Computed values

Within PBEsol, randomly placed S atoms on Rh sites in Rh (space group Fm-3m) (2.9 per 100 lattice sites) (remark: not fully relaxed) is found to have an rms displacement u_rms of atoms from their lattice sites of 0.10 Å and a maximum principal strain across cells, referenced to the volume-matched perfect crystal, with an uncertainty of up to 2 percentage points of 0.1 %.
Randomly placed Mn atoms on Ru sites in Ru (space group P63/mmc) (12.0 per 100 lattice sites, begun with parallel moments) was studied in PBEsol, where its rms displacement u_rms of atoms from their lattice sites equals 0.04 Å and its maximum principal strain across cells, referenced to the volume-matched perfect crystal, with an uncertainty of up to 2 percentage points equals 0.1 %.